According to DFT (r2SCAN), N3Sc2Ti [I4/mmm] has an elongation ratio of the Wulff shape of 1, a degree of flatness of the equilibrium particle shape of 1.023, a weighted surface energy of the Wulff shape of 1.31 J/m², a 5 nm particle formation energy of -1.953 eV atom⁻¹ and a Wulff shape sphericity Ψ of 0.81.
At the DFT (r2SCAN) level, Al8Si [I4/mmm] shows a shear modulus G of 37 GPa and a Young modulus of 99 GPa.
At the DFT (r2SCAN) level, Fe3Ni2 [P4/mmm] shows an E_f of -0.1 eV atom⁻¹.
According to DFT (r2SCAN), the (331) Al2FeO4 spinel surface (remark: may be polar) has a surface energy of 1.8 J/m².
At the DFT (r2SCAN) level, CoGeSc [P-62m] (remark: the magnetic order is undecided) shows a largest local moment of 1.52 Bohr magnetons, a Js of 0.09 T, an absolute DOS spin polarization at EF of 1 % and a FM stabilisation energy against the most favourable competing order of -38 meV per magnetic atom.
At the DFT (r2SCAN) level, CoNi5Ti2 [Cmcm] shows a shear modulus G of 105 GPa and a Young modulus of 268 GPa.
According to DFT (r2SCAN), interstitial Ar in ZrCuSiAs-type LaMnAsO [P4/nmm] has an Eb of one added Ar atom of -5.32 eV, a ΔV on adding one Ar atom of 41.5 Å^3 and a change in the cell's net magnetic moment due to a single argon interstitial of 0.00 Bohr magnetons.
According to DFT (r2SCAN), Y7Pt3 [P63mc] has a volumetric mass density of 7.44 g/cm³, an energy relative to competing phases of 15 meV atom⁻¹, a crystal binding energy relative to isolated atoms of 5.47 eV atom⁻¹ and a DOS at EF of 1.13 per eV per atom.
At the DD-r2SCANH with spin-orbit coupling level, Ba2C3Cs2O9 [I213] shows a computed bandgap energy of 8.6 eV.
According to r2SCAN+rVV10, Ag4Se5Sn [P-1] has a volumetric mass density of 6.51 g/cm³, an energy relative to competing phases of 56 meV atom⁻¹, a crystal binding energy relative to isolated atoms of 3.12 eV atom⁻¹ and a DOS at EF of 0.22 per eV per atom.
At the DFT (r2SCAN) level, Ca2Co3O8 [C2/m] (no spin) shows an E_f of -1.8 eV atom⁻¹.
According to r2SCAN with independent particles and HSE06's gap, at 589 nm, Cs2S3Si [C2/m] (gap: HSE06, wavelength: 589, thickness: 500) has a refractive index at 589 nm (for photon energies below the direct gap) of 1.93 and a double refraction at 589 nm (if that is longer than the direct-gap wavelength) of 0.100.